Task: estimate the r²SCAN result for an O atom (bonded to 2 Ga and 1 Zn; 2.51 Å from the defect) at an O vacancy with one H 2.4 Å away (charge -1; as H on metal; the missing O was bonded to 1 In, 1 Ga and 2 Zn; the metals nearest to the vacant site are Zn at 1.5 Å, Zn at 1.6 Å, In at 2.0 Å, Ga at 3.0 Å and Ga at 3.6 Å) in a-In–Ga–Zn–O with cation ratio In:Ga:Zn = 1:1:2 (remark: such values missed their lab check; a learned potential made the glass; it may ionize in a larger cell; metals trap two of the electrons, and in HSE06 such forms are almost never as stable as charge +1; includes a lasting rearrangement of the glass).
Answer: C_Q(¹⁷O) 5.47 MHz and η (EFG) 0.24

Task: estimate the LAK on r2SCAN geometries result for an O atom (bonded to 1 Ga and 2 Zn; 2.66 Å from the defect) at an O vacancy (charge +2; the missing O was bonded to 2 Ga and 1 Zn; nearest metals Zn at 1.8 Å, Ga at 2.1 Å, Ga at 2.6 Å, Zn at 3.0 Å and Ga at 3.3 Å) in a-Ga-Zn-O (cation ratio Ga:Zn = 2:1) (remark: such values missed their lab check; a learned potential made the glass).
Answer: C_Q(¹⁷O) 4.51 MHz

Q: What does r2SCAN ΔSCF on r2SCAN+rVV10 geometries give for a C atom (bonded to 2 C and N) of intact adsorbed aniline on bare In0.5Ga0.5As(110) (coverage 0.69 per nm²) (remark: not checked against measurements; the alloy is an ordered stand-in)?
A: The initial-state part of the C 1s shift (relative to C bonded to N and 2 C in gaseous aniline) is 1.48 eV.

Task: estimate the r2SCAN with HSE06 band edges result for a Co-on-Ga substitution in AlGa3P4 in P-43m, #215 (chemically ordered alloy) (remark: this method missed its lab check on levels).
Answer: zero-phonon line (ZPL) for electron capture at q = 0 1.69 eV, lattice reorganization energy λ (e⁻ capture, initial q = 0) 0.27 eV, mean phonon energy of the q → q − 1 electron-capture transition with q = 0 36 meV, HR factor S, lower limit (e⁻ capture, charge state 0) 7.5, classical ΔEb for nonradiative electron capture at charge 0 1.83 eV and 300 K emission peak width (FWHM) for capture of a CBM electron by the 0 charge state 0.30 eV

Q: What does PBEsol give for the band of the Si-O stretch of OH bonded to Si (one mode per cell) at the reacting site before the step O-HfCl(OH)2* + H2O → O-Hf(OH)3* + HCl (earlier: HfCl4 binds at O-H and loses Cl as HCl, then H2O replaces the grafted group's Cl with OH, releasing HCl (twice)) on α-cristobalite SiO2(101) with 4.9 single silanols per nm² (1.6 nm² cell) (remark: not checked against measurements; rough, from few k-points)?
A: The absolute IR intensity A per cell (E ∥ surface, both directions summed) is 150 km/mol.

Q: What does r2SCAN+rVV10 give for the reaction Zr-O + HCl → Zr-Cl + H-O of one molecule with one Zr-O bond in amorphous Zr2Al2O7 (at one 2.18 Å bond picked as typical, with the attacked Zr bonded to 7 O, and the leaving O to 1 Al and 3 Zr at angles of 99°, 99° and 131° to the bond) (remark: this method missed its lab check on reaction energies; a learned potential made the glass; other bonds change too; the search is unsure in glasses with a metal; the molecule falls apart with no barrier; the attacked bond doesn't fully break; includes a lasting rearrangement of the glass)?
A: The ΔG_rxn (25 °C, each gas at 1 bar) is 2.68 eV, the ΔG_rxn (400 °C, each gas at 1 bar) is 3.31 eV and the ΔG_rxn (900 °C, each gas at 1 bar) is 4.13 eV.

Task: estimate the r2SCAN+rVV10 result for Zr-doped wurtzite AlN with Zr on 6.25% of cation sites and charge-compensating vacancies on 2.08% of cation sites ((0001) film, +2% biaxial strain, Al44Zr3N48 SQS cell, homogeneous polarization switching via the h-BN-like structure).
Answer: volume per cation at the transition state 19.35 Å3, c/a ratio in the transition-state geometry 1.348 and calculated bandgap (at the transition state) 2.9 eV

Q: What does HSE06 give for a defect pair of a Zr-on-Al substitution and a Zr-on-Al substitution in w-AlN (charge +1, spin 1/2, about Cs symmetry, nucleus: Al with 4 N at 1.85 to 1.90 Å, 3.25 Å from the atom with the most spin) (remark: the isotropic part lacks core polarization)?
A: The aluminum-27 A-tensor principal value closest to zero is 9.11 MHz, the aluminum-27 A-tensor principal value ranked second by magnitude is 9.61 MHz and the largest-magnitude principal value of the ²⁷Al hyperfine tensor is 12.0 MHz.